{"formula": "Nb2CuZn3", "sg": "P63/mmc", "case": "(10-10) surface, d_slab = 4.3 Å", "xc": "r2SCAN", "⟨dNN⟩ [Å]": 2.449, "vertical distance between the film's topmost and bottommost nuclei [Å]": 2.782, "shortest interatomic distance [Å]": 2.416}
{"formula": "ordered Cd0.5Hg0.5S0.25Te0.75", "sg": "Pmm2", "case": "point defect V_Cd (q = 0) (next to 2 S and 2 Te), supercell size: 32 atoms, reference: pure elements", "xc": "HSE06", "remark": "doubtful: it includes the strain energy of another functional's geometry", "defect formation energy [eV]": 3.34}
{"formula": "Sc3Pd2Zn7", "sg": "C2/m", "case": "Cd substituting for Pd, 1 in 6", "xc": "r2SCAN", "substitution energy [eV]": 0.90}
{"formula": "TiIrRhGa", "sg": "I-4m2", "case": "point defect V_Ga (q = 0), supercell size: 32 atoms, reference: pure elements", "xc": "HSE06", "remark": "doubtful: it includes the strain energy of another functional's geometry", "defect formation energy [eV]": 3.41}